Simulation summary

Formula, Space group, Case, Method, Remark, Result
monoclinic-phase HfO2(001) capacitor with Ti3AlC(001) electrodes, -, O atom (bonded to 2 Hf at 2.02 to 2.05 Å and 1 Y at 2.27 Å; bonded to the added Y; 4.8 Å into the monoclinic HfO2(001) from the electrode's outer plane) at Y on Hf's site (2.9 Å into the monoclinic HfO2(001) from the electrode's outer plane) in a stack, PBEsol ΔSCF on r²SCAN geometries, atoms' shifts narrowly missed their lab check; one small model of the interface; the stack's own moments are left out; the shift's zero is unsure by a few tenths of an eV, binding-energy shift of the O 1s photoelectron line from its mean position in defect-free m-HfO2(001) at 3–5.5 Å from the metal -0.53 eV; initial-state contribution to the O 1s core-level shift relative to the average line 3 to 5.5 Å from the metal in defect-free monoclinic HfO2(001) -0.58 eV; final-state binding-energy shift ΔE_final of O 1s w.r.t. the site average in pristine m-HfO2(001) at a distance of 3 to 5.5 Å from the metal 0.05 eV
otherwise H-saturated 2×1 Si0.25Ge0.75(001) surface, -, "band of the rock of BH2 bonded to two Si (mixed with the twist of BH2 bonded to two Si; one mode per cell) at the reacting site after the step B2H6(g) → BH3* + BH3(g) (at the two atoms of one dimer (bare Si and bare Si)), lateral cell size 2.5 nm²", DFT-PBEsol, the product may have lower forms, harm. freq. 538 1/cm
amorphous SiO2 with 4.1 OH per nm², -, "band of the rock of CH3 bonded to N (mixed with the rock of CH3 bonded to C; the higher in wavenumber of 2 such; 2 modes per cell) at the reacting site before the step O-H* + (O)2Hf(NEtMe)2* → (O)3Hf(NEtMe)* + HNEtMe (earlier: Hf(NEtMe)4 binds at O-H and loses NEtMe as HNEtMe, then the grafted group loses NEtMe as HNEtMe to another O-H), 1.5 nm² cell", DFT-PBEsol, "not checked against measurements; one small patch, and a learned potential made the glass", IR band intensity per simulation cell (electric field along the surface normal) 41 km/mol
In in place of one Si atom in the top plane of the Si/Ti-terminated Ti5Si3(0001) surface, -, In relaxes off the site, rev-vdW-DF2, -, vertical position of In above the clean surface's outermost atoms 0.80 Å; displacement Δr of In from its nominal lattice site 0.82 Å; minimum In–Ti interatomic distance 2.85 Å; atoms-in-molecules (AIM) charge of indium -0.65 e; largest atomic displacement in the host lattice 0.32 Å
MgO, Fm-3m, "H at an interstitial site adjacent to a Ga atom occupying a Mg lattice site, charge 0, C3v symmetry, atom: the defect's H, with 1 Ga and 3 Mg as neighbours", DFT-r2SCAN, -, largest principal self-force constant with all other atoms frozen 19.7 eV/Å²; self-force constant along the middle principal axis with the rest of the lattice frozen 4.56 eV/Å²; lowest eigenvalue of the single-atom Hessian (all other atoms frozen) 4.52 eV/Å²; decrease in harmonic zero-point energy on replacing hydrogen with deuterium 80 meV
CH3OH* → CH2OH* + H* on Ir(111) precovered with 1.9 hfac nm⁻², -, "1.61 nm² cell, hfac: hexafluoroacetylacetonate", harmonic transition-state theory on RPBE//rev-vdW-DF2, -, "log10 of the site-normalized backward rate constant in s⁻¹ at unit coverages, 300 °C 6.4"
zinc-blende ZnTe, -, "Co atom occupying a Zn lattice site, most stable configuration of each charge state", DD-r²SCAN, not checked against measurements, "Ω_rel at q = 0 -1.6 Å^3; slope of the defect formation energy versus biaxial strain in the (001) plane (tensile positive) for charge state 0 5 meV/%; ∂E_form/∂ε for [110] uniaxial loading with free lateral relaxation, tensile strain positive, charge 0 2 meV/%"
amorphous HfO2 with 6.7 F per nm², -, "surface Hf atom (bonded to 7 O, and to F of the adsorbate; 3.8 Å below the adsorbate-free surface's top heavy atom) beside intact adsorbed F2, coverage 0.84 per nm²", PBEsol ΔSCF on r²SCAN+rVV10 geometries, "its lab check passed, but had no case like this; one small patch, and a learned potential made the glass; the surface is metastable, as it has a lower form; partly dissociated, with a bond stretched by over 18%; its calibration, in a metal, may not carry over; at best metastable, as a reacted form is lower; less sure for a transition metal in a compound", "Hf 4f7/2 binding energy (referenced to the vacuum level of the adsorbate-free surface, calibrated to one measured line) 22.08 eV"
amorphous In-Ga-Zn oxide (In:Ga:Zn = 10:1:1), -, "O atom (bonded to 4 In; 2.71 Å from the defect) at an O vacancy holding two H (charge 0; as two H on metals; the missing O was bonded to 2 In and 1 Ga; nearest metals In at 1.8 Å, In at 2.1 Å, Ga at 2.9 Å, In at 3.2 Å and In at 3.5 Å)", DFT-r2SCAN, such values missed their lab check; a learned potential made the glass, C_Q(¹⁷O) -2.22 MHz; electric field gradient asymmetry parameter 0.55
4H-silicon carbide, P63mc, "manganese substitutional on carbon, 4H, C(k) site, q = +1, 2 unpaired electrons, off-center Mn resembling an interstitial-vacancy pair, phonon-carrier scattering neglected, defect concentration 1×10²⁰ cm⁻³", PBEsol (partly with r²SCAN force constants) + T-matrix and Boltzmann transport, "the same calculation in r2SCAN missed its lab check on dopants that give free carriers; leaves out scattering by the defect's spin or reorientation; from a small supercell, whose images affect the defect strongly", average phonon-defect scattering rate at 2 THz due to the mass difference only 0.21 ns⁻¹; average phonon-defect scattering rate at 3 THz due to the mass difference only 1.3 ns⁻¹; average phonon-defect scattering rate at 4 THz due to the mass difference only 5.5 ns⁻¹; average phonon-defect scattering rate at 6 THz due to the mass difference only 76 ns⁻¹; average phonon-defect scattering rate at 8 THz due to the mass difference only 92 ns⁻¹; average phonon-defect scattering rate at 12 THz due to the mass difference only 46 ns⁻¹
Pca2₁ Hf0.5Zr0.5O2, -, "polar-phase (101) in-plane lattice, ε∥ = +2%, this phase in its lowest-energy epitaxial orientation, single quasirandom Hf16Zr16O64 supercell", DFT-r2SCAN, not checked against measurements, "min(apc, bpc, cpc) 5.084 Å; intermediate pseudo-cubic cell parameter 5.152 Å; longest pseudocubic lattice constant 5.278 Å"
reactant complex of the gas-phase abstraction Pt(CH3)3Cp + CH3 → Pt(CH2)(CH3)2Cp + CH4, -, S = 1/2, ωB97X-D3(BJ), -, entropy change from the isolated reactants at 298 K and 1 bar -96.7 J/(mol K); Hirshfeld charge of the first reactant fragment -0.01 e; Nα − Nβ on the first reactant fragment 0.02
GaN, P63mc, "ordered alloy with scandium at a site fraction x = 1/8 on the gallium sublattice, WZ structure, P3m1 Ga7ScN8 cell, charge state q = 0, tension ∥ [0001], other σij = 0", DFT-r2SCAN, -, length of the most stretched Ga–N bond at 0% tensile strain 1.972 Å; length of the most stretched Ga–N bond at 1% tensile strain 1.983 Å; length of the most stretched Ga–N bond at 2.5% tensile strain 2.003 Å; length of the most stretched Ga–N bond at 5% tensile strain 2.043 Å; length of the most stretched Ga–N bond at 7.5% tensile strain 2.092 Å; length of the most stretched Ga–N bond at 10% tensile strain 2.154 Å
alpha-quartz GeO2, -, "Y atom occupying a Ge lattice site adjacent to a N atom occupying an O lattice site, charge +1, spin 1/2, about C1 symmetry, nucleus: O with 2 Ge at 1.79 to 1.81 Å and 1 Y at 2.81 Å, 2.85 Å from the atom with the most spin", PBEsol on HSE06 geometries, "a lower, rearranged state exists", Fermi contact hyperfine coupling a_iso of ¹⁷O 3.78 MHz; ¹⁷O anisotropic HFCC A_aniso (A∥ = A_iso + 2A_aniso) -0.71 MHz; ¹⁷O quadrupolar coupling constant CQ -8.95 MHz; ∫(ρ↑ − ρ↓) dV over the atom's Voronoi cell 0.003 electrons
Cu(P(CH3)3)Cp adsorbed on Al-terminated θ-CuAl2(001) precovered with 6.0 C2H5 per nm², -, 1.83 nm² cell, rev-vdW-DF2, the search may have missed a lower arrangement of the layer, d_Cu–P of the adsorbed species 2.11 Å; d_C–P of the adsorbed species 1.84 Å; longest Cu-C bond length in the adsorbate 2.21 Å; length of the C–C bond in the adsorbed state 1.43 Å
wurtzite ZnO, -, "Si atom occupying a Zn lattice site adjacent to an Ag atom occupying a Zn lattice site, charge +1, C1 symmetry, local vibrational mode: the highest of 5, mainly a stretch of O-Si", DFT-r2SCAN, "its lab check passed, but had no case like this", change in harmonic wavenumber when the defect's silicon-28 atom is replaced by silicon-30 -12.3 1/cm; ¹⁶O → ¹⁸O isotope shift of the harmonic frequency for an O atom 1.63 Å from the defect Si atom -26.6 1/cm
elementary step SiH3N(CH3)2* → N(CH3)2* + SiH3* over the Si termination of NbSi2(10-12) in the presence of preadsorbed bromine (6.5 atoms/nm²), -, simulation cell of 1.53 nm² in the surface plane, rev-vdW-DF2, this method missed its lab check on clean surfaces' barriers; the surface itself rearranges, activation energy from the adsorbed reactant 1.79 eV; ETS − E(gas-phase reactant) 1.38 eV
amorphous phase of HfAl2O5, -, "reaction Hf-O + NH3 → Hf-NH2 + H-O of one molecule with one Hf-O bond, product, typical 2.12 Å bond, attacked Hf [6 O], leaving O [2 Al, 1 Hf, 117° and 132° to the bond]", r²SCAN+rVV10, a learned potential made the glass; other bonds change too; the attacked bond doesn't fully break, r(Hf_attacked–O_leaving) 2.17 Å; distance between the attacked Hf and the N of the molecule 2.36 Å; distance between the N of the molecule and the transferred H 3.34 Å; O(leaving)–H(transferred) distance 0.97 Å
C_O accompanied by added F near the interface of an a-SiO2 layer on a-InGaZnO4 (model #2), -, "3.7 Å deep in a-InGaZnO4, measured from interface 1", DFT-HSE06, one site in one model, total spin magnetic moment (q = +3) 0.00 μ_B
BN, F-43m, "N on B's site, charge -1, spin 1/2, about Cs symmetry, nucleus: N with 3 B at 1.48 to 1.51 Å, with the most spin", DFT-HSE06, -, smallest-magnitude principal value of the ¹⁴N hyperfine tensor 46.9 MHz; ¹⁴N A-tensor eigenvalue of intermediate magnitude 47.2 MHz; ¹⁴N HFC tensor principal value of greatest magnitude 119 MHz; core spin-polarisation contribution to the ¹⁴N Fermi contact term -23.3 MHz
"layered hexagonal ZnO co-doped with 8.33 cat% Li and 8.33 cat% Y, held flat", -, "fully relaxed, single Zn40Li4Y4O48 SQS", DFT (LDA), not checked against measurements, energy referenced to the wurtzite polymorph 72.9 meV per formula unit
m-ZrO2, -, "Cl atom occupying an O lattice site adjacent to a C atom occupying an O lattice site, charge -2, spin 1/2, on the O site with 4 Zr at a mean 2.21 Å and the O site with 3 Zr at a mean 2.09 Å, about C1 symmetry, nucleus: C with 4 Zr at 2.13 to 2.21 Å, part of the defect, 4.83 Å from the atom with the most spin", DFT-HSE06, -, ¹³C hyperfine A-tensor eigenvalue closest to zero -0.11 MHz; middle principal component of the carbon-13 HFC tensor (ordered by magnitude) -0.17 MHz; ¹³C hyperfine principal value Azz (largest in magnitude) -0.38 MHz; part of the ¹³C hyperfine constant a_iso due to core-electron spin polarization 0.06 MHz
Ta(CH3OH)(CH3O)4(NH) adsorbed on (10-11)-oriented ε-TaN terminated by nitrogen atoms, -, -, rev-vdW-DF2, "some starts fell apart, so it may be short-lived", nearest-neighbour distance from adsorbate Ta to surface Ta 3.04 Å; smallest bond length between O of the adsorbate and Ta of the surface 2.13 Å; smallest bond length between N of the adsorbate and Ta of the surface 2.07 Å; longest Ta-O bond length in the adsorbate 2.30 Å; longest C-O bond length in the adsorbate 1.44 Å; d_Ta–N of the adsorbed species 2.01 Å
C on O's site near the interface of amorphous Al2O3 on β-Ga2O3(-201), -, 0.8 Å inside β-phase Ga2O3 from interface #1, DFT-HSE06, one site in one model; a metastable level; includes a wider rearrangement of the stack; this method missed its lab check, (+5/+4) charge transition level above the VBM of β-Ga2O3 1.66 eV; (+3/+2) charge transition level above the VBM of β-Ga2O3 2.84 eV; (+2/+1) charge transition level above the VBM of β-Ga2O3 2.75 eV